Computed values

Calculations on an ordered alloy with Cd on 1 of 16 W sites in W (Im-3m) (neutral W15Cd cell of symmetry Pm-3m, in tension along [100], other stresses relaxed) with DFT-r2SCAN yield a length of the most stretched W–W bond at 0% tensile strain of 3.229 angstrom, a length of the most stretched W–W bond at 1% tensile strain of 3.265 angstrom, a length of the most stretched W–W bond at 2.5% tensile strain of 3.321 angstrom, a length of the most stretched W–W bond at 5% tensile strain of 3.412 angstrom, a length of the most stretched W–W bond at 7.5% tensile strain of 3.510 angstrom and a length of the most stretched W–W bond at 10% tensile strain of 3.608 angstrom.